Calculated properties

Within optB88-vdW//rev-vdW-DF2, the step N2H4* + O* → NH2NH* + OH* on Mo(110) with a preadsorbed O coverage of 6.2 nm⁻² (lateral cell area: 1.12 nm²) (remark: not checked against measurements) is found to have an energy change of the surface reaction, each species adsorbed on its own of -0.50 eV.
Within rev-vdW-DF2//r2SCAN+rVV10, the reaction [C4H4N]* + Ru(EtCp)2 → EtCp* + [C4H4N]Ru(EtCp)* (Ru(EtCp)2 = bis(ethylcyclopentadienyl)ruthenium) at a full inhibitor layer of pyrrole (bound by pyrrole → C4H4N* + ½ H2; 3.9 per nm²) on bare TiN(100) (1.78 nm² cell) (remark: not checked against measurements) is found to have an energy change of reaction from isolated reactants to adsorbed products of 1.79 eV.
Within rev-vdW-DF2//r2SCAN+rVV10, the etch step (*Si)2(*SiBr)SiBr → the surface without it + SiBr2(g) (SiBr2 leaving, with its neighbour's Br; once the site has reacted with 1 Br2) on clean Si(100) surface in the p(2×2) buckled-dimer reconstruction (A = 1.18 nm² per surface cell) (remark: not checked against measurements; for the first to leave a perfect terrace; it's only for a move to another site) is found to have a ΔE to the adsorbed final state, prior to desorption of 2.46 eV.
the reaction Co(CO)2(NO)* → Co(CO)2* + NO* on Co/Si-terminated CoSi2(110) was studied in optB88-vdW//rev-vdW-DF2 (remark: this method puts whole depositions too far uphill), where its energy change of the surface reaction, each species adsorbed on its own equals -0.23 eV.